NiFeGaO₄ (nickel iron gallium oxide) (space group #91) / r2SCAN+U / E_above_hull: 16 meV/atom / ρ: 5.71 g cm⁻³
LiTl₂CuSe₂ (lithium thallium copper selenide) (space group #72) / r2SCAN+rVV10 / E_above_hull: 26 meV/atom / E_coh per atom: 3.24 eV/atom / ρ: 7.71 g cm⁻³ / DFT+SOC formation energy: -0.551 eV/atom